| Crystal | Symmetry | System | Functional | Remark | Result |
|---|---|---|---|---|---|
| NiAs-type FeSb | P63/mmc | - | r2SCAN+SOC | - | anisotropy constant K 1.78 MJ/m³ |
| Sc5Nb2C5 | C2/m | - | r2SCAN | - | (Vxx − Vyy)/Vzz at the Nb site 0.21 |
| ordered Mg0.5Hg0.5SiP2 | I-4 | - | r2SCAN | - | magnitude of the Hg quadrupole coupling constant 110 MHz; highest Hg NQR frequency 54.8 MHz |
| ordered Hg0.25Cd0.75Te | P-43m | Gd(Hg), Δμ at the growth limit of lowest defect ΔHf | r2SCAN+rVV10 with HSE06 band edges | further charges may be stable | E_f(q = +1, EF = E_VBM) 0.63 eV; E_f(q = 0, EF = E_VBM) 1.74 eV |
| 33R-silicon carbide | - | free holes | HSE06+SOC | - | S at carrier concentration 1e+18 cm⁻³ and T = 900 K 739 μV/K; S at carrier concentration 1e+19 cm⁻³ and T = 900 K 541 μV/K; S at carrier concentration 1e+20 cm⁻³ and T = 900 K 344 μV/K; S at carrier concentration 1e+21 cm⁻³ and T = 900 K 157 μV/K |
| calcium tantalum nitride (Ca4TaN4) | P-1 | - | r2SCAN | - | V/N 16.5 Å³ per atom |
| intermetallic CeZn5 | P6/mmm | - | r2SCAN | - | Bader volume averaged over Ce sites 22.0 Å^3; Bader volume averaged over Zn sites 16.5 Å^3 |
| aluminum antimonide (AlSb) | - | Sb(Al) | DD-RSH-CAM | - | zero-phonon energy for hole capture at a centre of charge 0 0.99 eV; relaxation energy for hole capture in charge state 0 0.15 eV; mean phonon energy ħω for hole capture at q = 0 29 meV; PL peak position for radiative hole capture by the 0 charge state 0.85 eV; PL FWHM (300 K, hole capture, initial charge 0) 0.21 eV |
| BaLaAuSe3 | Cmcm | 197Au Mössbauer spectrum | r2SCAN+rVV10 | - | Au quadrupole splitting -1.10 mm/s; electric field gradient Vzz at Au -9.49 ×10²¹ V/m²; (Vxx − Vyy)/Vzz at the Au site 0.78 |
| intermetallic Y4PtAl | F-43m | - | r2SCAN | - | electric field gradient Vzz at Pt 40.2 ×10²¹ V/m²; (Vxx − Vyy)/Vzz at the Pt site 0.00 |
| bismuth pentafluoride (BiF5) | I4/m | W(Bi), assuming phase equilibrium with the bulk decomposition products | r2SCAN+rVV10 with HSE06 band edges | further charges may be stable | formation energy with the Fermi level at midgap 0.67 eV |
| NbO(AsO4) | P4/n | W(Nb) | r2SCAN with HSE06 band edges | further charges may be stable | (+1/-1) level relative to the valence band maximum 3.71 eV; (+1/-1) level's depth below the conduction band minimum 1.13 eV |
| manganese zinc gallium nitride (Mn4ZnGaN2) | P-6m2 | - | r2SCAN | - | bulk modulus of elasticity 72.6 GPa |
| 1T-zirconium diselenide | - | Mn(Zr), Δμ at the growth limit of lowest defect ΔHf | r2SCAN+rVV10 with HSE06 band edges | - | formation energy with the Fermi level at midgap 0.70 eV |
| AgCuHgSiS4 | I-4 | - | r2SCAN | - | root-mean-square displacement of Ag along one axis at 298 K 0.164 Å; root-mean-square displacement of Cu along one axis at 298 K 0.139 Å; root-mean-square displacement of Hg along one axis at 298 K 0.156 Å; root-mean-square displacement of Si along one axis at 298 K 0.091 Å; root-mean-square displacement of S along one axis at 298 K 0.109 Å |
| intermetallic Ni5Rh4Cu | C2/m | - | r2SCAN+SOC | - | copper orbital moment m_orb for the [0.36 0 1] spin direction 0.006 Bohr magnetons; Cu orbital moment for magnetization along the b axis 0.005 Bohr magnetons |
| Mg6PdAu2 | P-3m1 | 197Au Mössbauer spectrum | r2SCAN | - | Au quadrupole splitting -0.15 mm/s |
| scandium manganese antimonide (Sc6MnSb2) | P-62m | - | r2SCAN | - | mean spins by Hirshfeld partitioning (Mn) 3.26 μB |
| half-Heusler TaCoSn | F-43m | neutral V(Sn), under tin-rich conditions | r2SCAN | ends as Ta on Sn's site beside a vacancy of Ta | E_f 5.31 eV |
| LaY2MgC | P4/mmm | - | r2SCAN | - | shortest Y–C distance 2.49 Å; shortest La–C distance 2.69 Å; shortest La–Mg distance 3.52 Å |
| intermetallic Y3Pd2 | R-3 | - | r2SCAN | - | number of electrons outside the atoms per formula unit 0.05 |
| ZrS3 monolayer/Bi(01-12) | - | - | r2SCAN+rVV10 | - | interface distance d 3.37 Å; vacuum level shift on adding the 2D layer 0.687 eV |
| Sr2ScReO6 | P21/c | - | r2SCAN shifted to the HSE06 gap | - | α_dir(589 nm) 25 per μm |
| zirconium manganese arsenide (ZrMnAs) | P-62m | - | r2SCAN+SOC | - | orbital moment μL of Mn for spins parallel to the a axis 0.022 Bohr magnetons; orbital magnetic moment of manganese with spins along c 0.026 Bohr magnetons |